DFT results

Within rev-vdW-DF2, an Pt(110) substrate with a pseudomorphic V coating (remark: the same calculation in r2SCAN+rVV10 missed its lab check on wetting) is found to have an energy per atom to add monolayer 1 from the unstrained bulk metal (negative if it wets) of -0.84 eV, an energy per atom to add monolayer 2 from the unstrained bulk metal of 0.61 eV, an energy per atom to add monolayer 3 from the unstrained bulk metal of -0.40 eV, a change in surface energy from the first monolayer, against the bulk metal of -1.21 J/m² and an energy per atom to bury the first monolayer under the substrate's top layer of -0.56 eV.

A Ga atom (bonded to 4 O; 3.32 Å from the defect) at an O vacancy holding two H (charge +2; as one H on metal and a hydroxyl; the missing O was bonded to 1 Ga and 2 Zn; nearest metals Ga at 1.8 Å, Zn at 2.5 Å, Zn at 2.8 Å, In at 3.1 Å and Ga at 3.7 Å) in low-density amorphous structure of InGaZnO4 at 4.75 grams per cubic centimetre was studied in r²SCAN (remark: not checked against measurements; a learned potential made the glass; without the cell's charged background, about 0.2 eV higher per unit of positive charge; with the core hole its sign may differ), where its initial-state Ga 1s binding-energy shift (relative to its element's mean in the defect-free film) equals 0.87 eV and its initial-state Ga 1s binding-energy shift (relative to the same atom without the defect) equals 0.21 eV.

Within RPBE on r2SCAN geometries, molybdenum in place of an titanium atom in amorphous Ti42Si8N50 (averaged over sites) (remark: not checked against measurements; a learned potential made the glass; sites were chosen for an easy hop of the host's atom) is found to have a binding energy to a neighbouring Ti vacancy (positive if they attract) of 0.15 eV and a barrier to hop into a neighbouring Ti vacancy of 1.47 eV.

Within rev-vdW-DF2, the Si/Ti-terminated (131) surface of C54-type TiSi2 with an adsorbed CHC layer (lattice constants a < b < c) (1.11 nm² of surface per periodic cell) (remark: not checked against measurements; the surface itself rearranges; at best metastable in rev-vdW-DF2) is found to have a mean formation energy per adsorbate (10.9 per nm², against CH4(g) and H2(g)) of 3.79 eV.

A Mo atom (in Cl3Mo; bonded to 3 Cl, and to 2 Co of the surface) of the adsorbed product of the step MoCl4* → MoCl3* + Cl* (earlier: MoCl5 dissociates at its bond to Cl) on bare Co(0001) (coverage 1.19 per nm²) was studied in PBEsol ΔSCF on r2SCAN+rVV10 geometries (remark: not checked against measurements; the product may have lower forms; about the mean of a spin-split line; less sure for a transition metal in a compound), where its core-level Mo 3d5/2 binding-energy shift (relative to Mo bonded to 6 C in gaseous hexacarbonylmolybdenum, after adding the adsorbate-free surface's work function) equals -1.27 eV.

A Ga atom (with a share of the trapped electrons; neighbours O at 1.84, 1.94 and 2.07 Å; nearest metal Ga at 2.45 Å; 1.44 Å from the defect) at an O vacancy (charge 0; the missing O was bonded to 1 In and 2 Ga; nearest metals Ga at 1.4 Å, Ga at 1.6 Å, In at 2.6 Å, In at 3.8 Å and In at 3.9 Å) in amorphous indium gallium oxide with an atomic In:Ga ratio of 1:1 was studied in HSE06 on r2SCAN geometries (remark: such values missed their lab check; a learned potential made the glass), where its quadrupole coupling C_Q of ⁷¹Ga equals -40.2 MHz and its field-gradient asymmetry η equals 0.58.

the second activated complex in the rupture of the Si–N bond of Si(NH2)F2–N(SiH3)2 (a cluster mimicking silicon nitride) by OH⁻ in aqueous medium (3 further explicit waters, etchant at 1 mol/L, associative path; at this point: 2 H transfers) was studied in B3LYP-D4/C-PCM, where its Si-N distance (bond to the leaving group) equals 1.743 Å and its magnitude of the imaginary frequency equals 897 cm-1.

Within harmonic transition-state theory on rev-vdW-DF2, the reaction MoO2(NH3)* → MoO(NH2)(OH)* on Mo/N-terminated β-Mo2N(001) (remark: this method missed its lab check on barriers) is found to have a log10 of the forward rate constant in s⁻¹ (200 °C) of 1.2, a log10 of the forward rate constant in s⁻¹ (300 °C) of 3.1, a log10 of the forward rate constant in s⁻¹ (400 °C) of 4.4 and a log10 of the backward rate constant in s⁻¹ (300 °C) of 6.6.

An O atom (neighbours Ga at 1.82 Å (which has 3 O), Zn at 1.89 Å (4 O), Zn at 1.91 Å (4 O); 2.72 Å from the defect) at an O vacancy (charge +1; the missing O was bonded to 1 Ga and 3 Zn; nearest metals Ga at 1.8 Å, Zn at 1.9 Å, Zn at 2.3 Å, Zn at 2.7 Å and Zn at 3.0 Å) in amorphous In-Ga-Zn oxide (In:Ga:Zn = 1:3:6) was studied in r²SCAN (remark: a learned potential made the glass; this form is never the stable one in HSE06), where its net s spin on the atom (in its PAW sphere) equals 0.005 electrons and its net p spin on the atom (in its PAW sphere) equals 0.065 electrons.

Within r²SCAN, Nb on Os's site at the I2 stacking fault on (0001) in Os (P63/mmc) (remark: not checked against measurements) is found to have a segregation energy (on the site nearest the fault plane, negative if bound) of -0.288 eV.

the aqueous equilibrium [Ge(OH)5]⁻ + HF ⇌ [GeF(OH)4]⁻ + H2O was studied in ωB97M-V/C-PCM//B3LYP-D4 with no outer waters (remark: not checked against measurements, and ωB97M-V/SMD's mean absolute error on binding constants is 8.1 log units), where its log10 of the equilibrium constant at 25 °C equals 10.7.

the Al-terminated Al3Ti(110) slab with P substituted at one Al site 5.4 Å below the surface was studied in RPBE on rescaled rev-vdW-DF2 geometries (remark: the same calculation in rev-vdW-DF2 missed its lab check on pure metals), where its substitution energy (P taken from gaseous PH3 minus 3/2 H2, Al returned to solid Al) equals -0.06 eV.

Within transition-state theory on r2SCAN+rVV10, MoO2Cl2 adsorbed on a full inhibitor layer of ethanol (bound by EtOH → C2H5O* + ½ H2; 4.7 per nm²), less one molecule per cell, on clean (111) surface of copper (cell footprint 1.48 nm²) (remark: not checked against measurements; a better pose may have been missed; the inhibitors move aside, over an unknown barrier; with estimated vibrations) is found to have a Arrhenius activation energy of molecular desorption (400 °C) of 1.81 eV, a log10 of the prefactor of molecular desorption in s⁻¹ (400 °C) of 17.4, a log10 of the rate constant of molecular desorption in s⁻¹ (250 °C) of 0.0, a log10 of the rate constant of molecular desorption in s⁻¹ (400 °C) of 3.9 and a log10 of the rate constant of molecular desorption in s⁻¹ (550 °C) of 6.3.

Within ωB97M(2)//PBE0-D3(BJ), the gas-phase reaction HfMe4 + H2S → HfMe3(SH) + CH4 (remark: not checked against measurements; a structure keeps a stray imaginary mode) is found to have a reaction enthalpy at 298 K of -142.5 kJ/mol.

The reaction [C4H8O]* + Mo(PhEt)2 → [C4H8O]Mo(PhEt)* + PhEt (Mo(PhEt)2 = bis(ethylbenzene)molybdenum) at a full inhibitor layer of butanal (bound by butanal → C4H8O*; 0.9 per nm²) on a-Si3N4 with an areal density of 4.3 per nm² for NH2 and 4.3 per nm² for NH (cell footprint 1.16 nm²) was studied in ωB97M-V//r2SCAN+rVV10 (remark: not checked against measurements; crowded by its periodic images; from a constrained structure, not a true saddle; its edge-sharing tetrahedra may be unusually reactive; one patch of a glass that a learned potential made; the slab has a lower form), where its activation barrier (from the adsorbed state) equals 2.43 eV.

AlBr2/W(110) was studied in optB88-vdW//rev-vdW-DF2 (remark: the same calculation in rev-vdW-DF2 missed its lab check; a bond is so stretched that an adsorbate may be little more than its pieces; some starts fell apart, so it may be short-lived), where its formation energy (against Al(s), HBr(g) and H2(g)) equals -4.43 eV.

The reaction Si-O + HF → Si-F + H-O of one molecule with one Si-O bond in Si32P4O74 model of phosphosilicate glass with one phosphorus atom per eight silicon atoms (scission of one 1.63 Å bond chosen for its low-energy product, with 4 O around the attacked silicon and 2 Si subtending 156° at the leaving oxygen) was studied in rev-vdW-DF2 on r2SCAN+rVV10 geometries (remark: not checked against measurements; the glass is a bond-switching model), where its energy of the molecule beside the bond before it reacts (relative to the free gas and the empty glass) equals 0.12 eV.

Within HSE06, C on Si's site next to interstitial H in α-quartz SiO2 (P3221) (in its lowest form at each charge) (remark: not checked against measurements) is found to have a transition level above valence band (+1/-1) of 4.91 eV, a pressure coefficient of the transition level's height above the valence band (+1/-1) of 50 meV/GPa and a pressure coefficient of the transition level's depth below the conduction band (+1/-1) of 55 meV/GPa.

Within ωB97M-V//ωB97X-D3(BJ), the gas-phase dissociation Ru(C2H4)(CO)3 → Ru(C2H4)(CO)2 + CO (remark: not checked against measurements) is found to have a bond dissociation energy at 0 K of 1.47 eV.

Within scalar-relativistic r2SCAN, an isolated pair of neutral He and Ru atoms (lowest electronic state found) is found to have an energy of the next electron configuration found above the lowest (0.07 Å apart) of 0.38 eV, an energy of the next electron configuration found above the lowest (0.1 Å apart) of 0.09 eV, an energy of the next electron configuration found above the lowest (0.125 Å apart) of 0.02 eV, an energy of the next electron configuration found above the lowest (0.15 Å apart) of 0.04 eV, an energy of the next electron configuration found above the lowest (0.2 Å apart) of 0.03 eV and an energy of the next electron configuration found above the lowest (0.25 Å apart) of 0.35 eV.

Within r2SCAN-D4/SMD//B3LYP-D4, Si-O bond breaking (Ti silicate cluster: Si(OH)3-OTi(OH)3, etchant: HF, solvent: water) (3 extra explicit H2O, [etchant] = 1 M, associative pathway) (remark: this method missed its lab check; includes the metal's uptake of water; the metal may hold too few waters; forms with a further bridge, which can be much lower, were left out) is found to have a Gibbs energy of the reactant complex relative to the separated reactants (25 °C) of 1.0 kJ/mol, a Gibbs energy of the first transition state relative to the separated reactants (Si-F forms, 25 °C) of 39.9 kJ/mol, a Gibbs energy of the first intermediate relative to the separated reactants (adduct, 25 °C) of 15.9 kJ/mol, a Gibbs energy of the second transition state relative to the separated reactants (H transfer, 25 °C) of 31.4 kJ/mol, a Gibbs energy of the second intermediate relative to the separated reactants (adduct, 25 °C) of 31.9 kJ/mol and a Gibbs energy of the third transition state relative to the separated reactants (Si-O breaks, 25 °C) of 37.8 kJ/mol.

Within PBE0-D3(BJ)//ωB97X-D3(BJ), gaseous B(SiH3)3 (name: tris(silyl)borane) (remark: not checked against measurements) is found to have a vertical ionization energy of 9.68 eV, an adiabatic ionization energy (the cation is rearranged) of 8.49 eV, a vertical electron affinity of 1.66 eV, an adiabatic electron affinity of 2.07 eV and an anion vertical detachment energy of 2.37 eV.

Within r²SCAN, carbon interstitial in an ruthenium(0001)/amorphous HfO2/ruthenium(0001) stack (1.0 Å from the terminating plane of the electrode at interface 1, density per area 10.5×10¹³ cm⁻²) (remark: one site in one model; only its sign was checked against measurements) is found to have a shift of the electron barrier (positive if the effective work function rises) of 0.10 eV.

Within r2SCAN + T-matrix and Boltzmann transport, a C-on-In substitution (CIn) in bixbyite In2O3 (C2 In site, q = +1, C relaxed off-center into a geometry like C_i + V_In, without phonon-carrier scattering) (remark: this method missed its lab check on dopants that give free carriers; the defect's scattering is probably a little low; rough, as it's largely extrapolated to long waves; rough, as an atom is too loosely held to be harmonic) is found to have a lattice thermal conductivity at 300 K (1e21 defects/cm³) of 4.26 W/(m K).